Simulation summary

Formula & Symmetry & Method & Result \\
\hline
Ti$_{3}$NbIr$_{2}$ & Pmmm & r2SCAN meta-GGA & shear modulus 79 GPa; Young's modulus 209 GPa \\
Mn$_{4}$FeGe & Cm & r2SCAN meta-GGA & incompressibility 79 GPa \\